Simulation summary

Q: What does MACE-MPA-0 (machine-learned potential) give for ScCuTe2 [No. 160]?
A: The VRH shear modulus G is 22.24 GPa, the Young's modulus (Voigt–Reuss–Hill average) is 58.49 GPa, the elastic constant C11 is 78.29 GPa, the elastic constant C12 is 31.02 GPa, the elastic constant C13 is 35.93 GPa and the elastic constant C33 is 123.1 GPa.

Task: estimate the MACE-MPA-0 (machine-learned potential) result for Nb2VAu2 [No. 139].
Answer: VRH shear modulus G 46.36 GPa, Young's modulus (Voigt–Reuss–Hill average) 127.1 GPa, elastic constant C11 212.4 GPa, elastic constant C12 157.7 GPa, elastic constant C13 137.3 GPa and elastic constant C33 196.8 GPa

Task: estimate the MACE-MPA-0 (machine-learned potential) result for Y2RhSi [No. 38].
Answer: VRH shear modulus G 29.59 GPa, Young's modulus (Voigt–Reuss–Hill average) 79.33 GPa, ν_VRH 0.341, aggregate compressional wave velocity VP 4.598 km/s, transverse sound velocity vt of the polycrystalline aggregate 2.261 km/s and elastic Debye temperature θD 269.2 K

Task: estimate the PET-OMat-S (machine-learned potential) result for CrCo4 [No. 87].
Answer: VRH shear modulus G 114.1 GPa, Young's modulus (Voigt–Reuss–Hill average) 264.4 GPa, elastic constant C11 253.1 GPa, elastic constant C12 50.61 GPa, elastic constant C13 84.56 GPa and elastic constant C33 216.4 GPa

Q: What does MACE-MPA-0 (machine-learned potential) give for BaMnSnSb [No. 63]?
A: The VRH shear modulus G is 14.90 GPa, the Young's modulus (Voigt–Reuss–Hill average) is 39.65 GPa, the ν_VRH is 0.330, the aggregate compressional wave velocity VP is 3.088 km/s, the transverse sound velocity vt of the polycrystalline aggregate is 1.554 km/s and the elastic Debye temperature θD is 168.7 K.

Task: estimate the HSE06 result for Nb2MoAu [No. 225] (remark: doubtful: the cell is unstable against strain in DFT).
Answer: VRH shear modulus G 24.18 GPa, Young's modulus (Voigt–Reuss–Hill average) 69.93 GPa, elastic constant C11 221.9 GPa, elastic constant C12 211.8 GPa, elastic constant C44 58.68 GPa and ν_VRH 0.446

Q: What does SevenNet-l3i5 (machine-learned potential) give for Y6Ge2Te3Se [C2]?
A: The VRH shear modulus G is 25.70 GPa, the Young's modulus (Voigt–Reuss–Hill average) is 67.06 GPa, the maximum phonon frequency at Γ (simulation cell) is 193.3 1/cm, the formation energy referenced to the Immm phases of Y3GeTe2 and Y3GeSe2 is 6.750 meV atom⁻¹, the ν_VRH is 0.305 and the aggregate compressional wave velocity VP is 3.996 km/s.

Task: estimate the PET-MAD-S 1.6 (machine-learned potential) result for AgHg2InS4 [No. 121].
Answer: VRH shear modulus G 11.21 GPa, Young's modulus (Voigt–Reuss–Hill average) 31.47 GPa, elastic constant C11 62.46 GPa, elastic constant C12 52.56 GPa, elastic constant C13 49.99 GPa and elastic constant C33 59.83 GPa

Q: What does SevenNet-l3i5 (machine-learned potential) give for YFe2SiP [No. 107]?
A: The VRH shear modulus G is 73.07 GPa, the Young's modulus (Voigt–Reuss–Hill average) is 187.5 GPa, the elastic constant C11 is 253.7 GPa, the elastic constant C12 is 99.87 GPa, the elastic constant C13 is 97.94 GPa and the elastic constant C33 is 206.1 GPa.

Task: estimate the PET-MAD-S 1.6 (machine-learned potential) result for ordered CaSnAs0.5P0.5 [No. 99].
Answer: VRH shear modulus G 29.30 GPa, Young's modulus (Voigt–Reuss–Hill average) 72.49 GPa, elastic constant C11 84.81 GPa, elastic constant C12 44.21 GPa, elastic constant C13 13.64 GPa and elastic constant C33 101.5 GPa

Q: What does PET-OMAD-S (machine-learned potential) give for Ta2Nb2VN5 [No. 156]?
A: The VRH shear modulus G is 204.0 GPa, the Young's modulus (Voigt–Reuss–Hill average) is 502.0 GPa, the elastic constant C11 is 557.9 GPa, the elastic constant C12 is 173.8 GPa, the elastic constant C13 is 154.9 GPa and the elastic constant C33 is 722.6 GPa.

Task: estimate the PET-MAD-S 1.6 (machine-learned potential) result for Ra2SrS3 [No. 71].
Answer: VRH shear modulus G 26.21 GPa, Young's modulus (Voigt–Reuss–Hill average) 65.77 GPa, ν_VRH 0.255, aggregate compressional wave velocity VP 3.861 km/s, transverse sound velocity vt of the polycrystalline aggregate 2.215 km/s and elastic Debye temperature θD 228.5 K